Computed values

When the aqueous cleavage of the Si-O bond of Si(OSiH3)F2-OSiH3 (a cluster model of SiO2) by H3PO4 with H3O⁺ (3 further explicit waters, etchant at 1 mol/L, its parts already together, associative path) is calculated with ωB97M-V/C-PCM//B3LYP-D4 (remark: this method missed its lab check), the Gibbs free energy of association of the separated reactants into the reactant complex at 25 °C is 34.0 kJ mol⁻¹, the ΔG(INT1, adduct) at 25 °C relative to separated reactants is 72.6 kJ mol⁻¹, the Gibbs energy ΔG of the 2nd intermediate (addition complex) relative to the infinitely separated reactants at 25 °C is 51.1 kJ mol⁻¹, the Gibbs free energy of the third intermediate (adduct) relative to the separated reactants at 25 °C is 69.7 kJ mol⁻¹, the free energy of the third transition state (Si-O bond breaking) with respect to the isolated reactants at 25 °C is 70.1 kJ mol⁻¹ and the Gibbs free energy of the product complex relative to the separated reactants at 25 °C is 44.1 kJ mol⁻¹.